Calculated properties

At the DFT-PBEsol level, an adsorbed Ru monomer on S-modified Cu(111) (¼ ML S) (remark: not checked against measurements; a lower route may have been missed; functionals disagree on its spin; the added element's arrangement is assumed) shows a hopping diffusion barrier in the easiest direction of 0.897 eV.